At the rev-vdW-DF2 level, RuH(PF3)4(ads) on Ru(0001) (remark: a bond is so stretched that an adsorbate may be little more than its pieces; some starts fell apart, so it may be short-lived) shows a minimum Ru-Ru bond length between adsorbate and surface of 2.74 Å, a d_min(P–Ru), adsorbate P to surface Ru of 2.33 Å, a d_min(F–Ru), adsorbate F to surface Ru of 2.16 Å, a d_min(H–Ru), adsorbate H to surface Ru of 1.90 Å, a longest Ru–P bond in the adsorbed species of 2.41 Å and a longest F–P bond in the adsorbed species of 1.79 Å.